DFT results

Formula	Space group	Case	Method	Remark	Unit cell dimension a [angstrom]	Unit cell dimension c [angstrom]	Mean nearest-neighbour distance [angstrom]	Distance from carbon to the closest atom in its first coordination shell [angstrom]	Distance from carbon to the furthest atom in its first coordination sphere [angstrom]
C<sub>3</sub>NbTa<sub>2</sub>	P-6m2	-1% axial strain in the [0001] direction	DFT-r2SCAN	doubtful: the k-mesh, or the interpolation on it, may be too coarse	3.720	13.07	2.148	2.148	2.185